Calculated properties

* Ba2Zr3S8 [C2/m]: r²SCAN+rVV10 elastic constant C11 78.1 GPa, elastic constant C12 27.4 GPa, elastic constant C13 43.9 GPa, elastic constant C22 80.1 GPa, elastic constant C23 48.3 GPa, elastic constant C33 90.8 GPa
* C7H2Ag2O6 [C2/c]: r²SCAN+rVV10 elastic constant C11 52.8 GPa, elastic constant C12 47.3 GPa, elastic constant C13 47.8 GPa, elastic constant C22 116 GPa, elastic constant C23 43.1 GPa, elastic constant C33 59.2 GPa
* Bi13O20 [I23]: DFT (r2SCAN) elastic constant C11 122 GPa, elastic constant C12 24.9 GPa, elastic constant C44 25.1 GPa
* AuP [Imma]: DFT (r2SCAN) elastic constant C11 114 GPa, elastic constant C12 34.3 GPa, elastic constant C13 16.0 GPa, elastic constant C22 316 GPa, elastic constant C23 106 GPa, elastic constant C33 40.6 GPa
* Y4TeSe2S [P2/m]: DFT (r2SCAN) elastic constant C44 59.9 GPa, elastic constant C55 57.2 GPa, elastic constant C66 36.7 GPa, elastic constant C15 -26.2 GPa, elastic constant C25 27.0 GPa, elastic constant C35 1.3 GPa
* Ti2Pd9Sb [P4/mmm]: DFT (r2SCAN) elastic constant C11 262 GPa, elastic constant C12 147 GPa, elastic constant C13 141 GPa, elastic constant C33 251 GPa, elastic constant C44 79.4 GPa, elastic constant C66 99.2 GPa
* Y2CuSn2 [C2/m]: DFT (r2SCAN) elastic constant C11 137 GPa, elastic constant C12 51.6 GPa, elastic constant C13 30.5 GPa, elastic constant C22 124 GPa, elastic constant C23 66.2 GPa, elastic constant C33 140 GPa
* Pd8SiSb2 [C2/m]: DFT (r2SCAN) elastic constant C44 35.2 GPa, elastic constant C55 21.8 GPa, elastic constant C66 32.5 GPa, elastic constant C15 -18.7 GPa, elastic constant C25 13.6 GPa, elastic constant C35 11.7 GPa